| Compound | Space group | System | Functional | Remark | Result | measured |
|---|---|---|---|---|---|---|
| Pb3Se2Te | P-3m1 | Ga substituting for Pb (next to 3 Se and 3 Te), under -1.5% of biaxial strain in the (0001) plane ({111} on the underlying cubic axes), 16.7% Ga | PBE0 | doubtful | net spin moment of the cell 0.250 μB; largest spin moment on one atom 0.058 μB | - |
| TiPtSi2 | Pm | neutral Si-on-Pt antisite (next to 6 Si and 4 Ti), 32-atom cell | GGA-PBE | - | density of states within about 0.4 eV of the Fermi level 0.596 states/eV per atom | - |
| indium germanate (In2Ge2O7) | Fd-3m, No. 227 | - | GGA-PBEsol | - | lattice constant a 9.766 Å | - |
| NbMoCr2Al2C2 | P3m1 | neutral Mo vacancy, 32-atom cell, from the pure elements | GGA-PBEsol | doubtful: it includes the strain energy of another functional's geometry | formation energy 2.2 eV | - |
| niobium tantalum silicide NbTaSi2 | Amm2, No. 38 | (010) slab, 4.9 Å thick | GGA-PBE | - | mean distance to the nearest neighbour 2.589 Å; distance between the film's outermost nuclei 3.275 Å; shortest distance between two atoms 2.566 Å | - |
| molybdenum phosphide (MoP) | P-6m2, No. 187 | (11-20) slab, 9.6 Å thick | LDA | - | density of states within about 0.2 eV of the Fermi level 0.902 states/eV per atom | - |
| In3Al3SbAs4P | Cm, No. 8 | - | GGA-PBEsol | - | bulk modulus 62 GPa | - |
| TiIrO4 | Cmmm | (010) surface, 12.9 Å film | r²SCAN | - | work function 6.1 eV | - |
| copper zinc sulfide CuZnS4 | P2_1/c, No. 14 | - | PET-OMat-S (machine-learned potential) | - | shear modulus (Hill average) 24.61 GPa; Young's modulus (Hill average) 66.11 GPa | - |
| sphalerite-type cadmium telluride | - | (110) slab, 9.3 Å thick | LAK | - | electron affinity 3.7 eV | CdTe (F-43m): electron affinity = 4.4 eV (approximate value) |
| Nb3Sb | Pm-3n | - | GGA-PBE | - | formation energy -0.3 eV per atom | - |
| TaZrTi2Ge4Si4 | C222, No. 21 | - | WC+SOC | - | computed band gap 0.0 eV | - |